DFT results

tetragonal InAu5Cu2(213) surface (I4/mmm) / DFT (r2SCAN) / surface formation energy: 0.95 J/m^2
hexagonal In4Y2O9 (P63cm) / r2SCAN for the defects, against the other code's G0W0 band edges / p-type Fermi-level pinning energy relative to the G₀W₀ valence band maximum: 1.57 eV / n-type dopability limit EC − EF (EC from one-shot GW): -1.33 eV
KTlLa4O4Te3 (Cmmm) / DFT (PBEsol) / mean atomic volume: 24.2 Å3/atom
monoclinic Al3Ga5GeO14(001) surface (Cm) / DFT (r2SCAN) / surface formation energy: 1.62 J/m^2
monoclinic Ti2Hf2CaN5 (C2/m) / DFT (r2SCAN) / mean atomic volume: 11.2 Å3/atom
Al38VN39 (P31m), neutral N vacancy, N-rich / DFT (r2SCAN) / defect formation enthalpy ΔHf: 4.71 eV
tetragonal Pt8Ni8B (I4/mmm) / DFT (r2SCAN) / E_f: -0.13 eV atom⁻¹
triclinic V10S21 (P-1) / r2SCAN+rVV10 / layer exfoliation energy: 20.3 meV/Å²
monoclinic VO2F·H2O (Pc) / r2SCAN+rVV10 / incompressibility: 38 GPa
Zn32SiTe31 (P-4m2) / DFT (r2SCAN) / density ρ: 5.56 g cm⁻³ / energy above the convex hull of competing phases: 36 meV per atom / cohesive energy Ec: 2.42 eV atom⁻¹ / electronic density of states at the Fermi level N(EF): 0.08 per eV per atom
rhombohedral Mg10ZnO11HF (R-3m) / r2SCAN+rVV10, without spin-orbit coupling, over all directions / electron effective mass m*: 0.60 mₑ
trigonal HfAg2Cl6(0001) surface (P-31m) / HSE06, as a correction to r2SCAN+rVV10 / HSE06 ionisation potential (IP): 7.90 eV / electron affinity (EA) from the HSE06 hybrid functional: 3.88 eV